DFT results

With DFT-HSE06, we obtain for ordered Ba₀.₂₅Sr₀.₅Ca₀.₂₅O [#123] (remark: doubtful: it includes the strain energy of another functional's geometry) an energy of mixing from BaSr3O4 and BaCa3O4 in the Pm-3m structure of 15.08 meV/atom.
With DFT-r2SCAN, we obtain for ordered Ba₀.₂₅Sr₀.₂₅Ca₀.₅O [#123] (remark: doubtful: the cell and its end members may not have kept one structure) an energy of mixing from BaSr3O4 and BaCa3O4 in the Pm-3m structure of 16.72 meV/atom.